Simulation summary

rhombohedral CsNbO3 (caesium niobate) (R3m, No. 160) | DFT-HSE06 | calculated minimum direct band gap: 5.049 eV
rhombohedral CdZn4Se5 (R3m, No. 160), (0001) in-plane biaxial strain of -2.25%, no out-of-plane cell relaxation | PET-MAD-S 1.6 (machine-learned potential) | wavenumber of the lowest-lying optical phonon at the Brillouin zone centre (negative if imaginary): 28.70 cm-1
CaMg2Sb2 (P-3m1), +1% uniaxial strain along [11-20] | DFT-PBEsol | E(ε) − E(0): 0.571 meV/atom | stress along the uniaxial loading direction (positive for tension): 0.671 GPa
tetragonal Ge13C (I-4m2, No. 119) | DFT-PBEsol | elastic modulus C33: 121.0 GPa | elastic modulus C44: 59.20 GPa | Poisson's ratio (Hill): 0.238 | Vickers hardness (empirical model): 7.130 GPa | longitudinal wave velocity of the polycrystalline aggregate: 5.053 km s⁻¹ | vt (polycrystal): 2.962 km s⁻¹
rhombohedral GaSb (gallium antimonide) (R-3m, No. 166), under uniaxial strain of +2% in the [0001] direction, other dimensions fixed | HSE12s | calculated minimum direct band gap: 0.515 eV; vs experimental value: unstrained GaSb (cubic, F-43m): band gap = 0.7 eV (300 K)
orthorhombic FrTl2NbSe2S2 (Fmm2, No. 42) | DFT-r2SCAN | mean Se NN distance: 2.439 Å
trigonal HfVSi2C4 (P3m1, No. 156) | TPSS | DOS near EF (about ±0.2 eV): 0.259 states/eV per atom
BaInSb (Cmc21) | DFT-r2SCAN (remark: doubtful) | ε∞ (isotropic average): 12.93 | orientationally averaged refractive index in the long-wavelength limit: 3.596
rhombohedral Y3Tl3ZrTe8 (R-3m, No. 166) | DFT-PBEsol | wavenumber of the lowest-lying optical phonon at the Brillouin zone centre (negative if imaginary): 26.81 cm-1
orthorhombic Ru2RhAl3 (Cmmm, No. 65) | DFT-PBEsol | volume: 13.1 Å^3/atom
monoclinic Ag2HgSnS3Se (Cm, No. 8), under uniaxial strain of -1% in the [010] direction | DFT-r2SCAN | lattice parameter a: 8.288 Å | lattice constant b: 8.083 Å | c-axis length: 7.331 Å | D_calc: 5.800 g/cc | nearest-neighbor distance averaged over all atoms: 2.488 Å | minimum distance from Sn to its nearest neighbors: 2.422 Å
monoclinic TaPtGe (P2_1/m, No. 11), cell parameters taken from VPtGe | DFT-PBEsol | calculated E_gap: 0.00 eV
orthorhombic Ga4InSb5 (Imm2, No. 44) | DFT-HSE06 | calculated minimum direct band gap: 0.552 eV | hole effective mass mh* harmonically averaged over directions: 0.080 m0
BaMgAu (P4/nmm) | DFT-r2SCAN | wavenumber of the lowest-lying optical phonon at the Brillouin zone centre (negative if imaginary): 46.75 cm-1
AgPt2Zn2Ga2 (R-3m) | DFT-r2SCAN | resistivity ρ at 300 K: 11.7 micro-ohm cm
tetragonal SnGeAs2 (I-42d, No. 122) | MS1 | formation energy: 0.17 eV atom⁻¹